DFT results

| Compound | Space group | Case | Theory | Surface energy per unit area [J m-2] |
|---|---|---|---|---|
| Sr3Au8Sn3(0 0 1) surface | Pnnm | - | r2SCAN | 0.76 |
| Li4Mn2Si3O10(0 0 1) surface | C2/c | - | r²SCAN+U | 0.51 |
| Ti2TaMo2 | R-3m | (0001) surface | r2SCAN | 2.43 |
| V3Si2O8(1 0 1) surface | P21/c | - | r2SCAN | 1.07 |